DFT results

RbYS2 (10-14) [R-3m] deposited on CdS (110) [F-43m]
functional: r2SCAN+rVV10
ideal work of separation: 0.681 J/m²
shortest distance across the interface: 2.59 Å
interface dipole: -1.75 eV